Crystal & Case & Method & Remark & C_Q(¹⁷O) [MHz] \\
\hline
low-density non-crystalline InGaZnO$_4$ (mass density 4.75 g/cm³) & O atom (bonded to 2 In, 1 Ga and 1 Zn; to 1 In, 1 Ga and 2 Zn without the defect; 2.63 Å from the defect) at interstitial H (charge -1; as a hydroxyl; nearest metals Zn at 2.4 Å, In at 2.7 Å, In at 2.8 Å, Zn at 2.9 Å and In at 2.9 Å) & HSE06 on r2SCAN geometries & such values missed their lab check; a learned potential made the glass; metals trap two of the electrons, and in HSE06 such forms are almost never as stable as charge +1; includes a lasting rearrangement of the glass & 2.16 \\